- BeAg2SiO4 (I-4): DFT (r2SCAN) me* 0.42 m₀
- trigonal CaScNi₂As₂ (P-3m1, No. 164): DFT (r2SCAN) density of electronic states g(E) within roughly 0.2 eV on either side of the Fermi level 0.603 states/eV per atom, unscreened plasma energy averaged over polarisation directions 3.585 eV, free-carrier plasma energy in the ab plane 4.319 eV, bare c-axis plasma frequency ωp,c 1.120 eV, ρ0λ averaged over transport directions 19.24 10⁻¹⁶ Ω m², resistivity–mean free path product in the basal plane 14.11 10⁻¹⁶ Ω m²
- LaYO2H2 (P-4m2), 2 + 2 superlattice: DFT (r2SCAN) calculated density 5.295 g/cc, mean NN distance 2.355 Å, a 3.858 Å, cell parameter along the c axis 11.03 Å, mean interatomic distance between lanthanum and its 8 nearest neighbouring atoms 2.420 Å, mean interatomic distance between yttrium and its 8 nearest neighbouring atoms 2.325 Å
- cubic Be₃ZnSe₄ (P-43m, No. 215), (110)-plane biaxial strain: +0.5%: r2SCAN+D4 calculated min. direct gap 3.117 eV
- trigonal RhAuSn₂ (P-3m1, No. 164): DFT (PBEsol) atomic volume 20.3 A^3/atom
- Ti2Se (P63/mmc): PET-OMAD-S (machine-learned potential) lowest Γ-point phonon frequency excluding acoustic modes (imaginary reported as negative) 91.31 cm⁻¹
- rhombohedral Pt₃Sn₂Pb (R32, No. 155): MACE-MPA-0 (machine-learned potential) ΔEf -0.48 eV/atom
- monoclinic Sr₉PN₅ (Cm, No. 8): DFT (LDA) (remark: doubtful: it includes the strain energy of another functional's geometry) ΔEf -0.80 eV/atom